Simulation summary

Crystal  Space group  Case  Method  Result
TiTa5Pt2  P-4m2  neutral Ta-on-Ti antisite, 32-atom cell, from the pure elements  PET-OMat-S (machine-learned potential)  defect formation energy 0.25 eV
NaErO2 (sodium erbium oxide)  R-3m  -  OFR2  maximum local spin moment 2.820 μ_B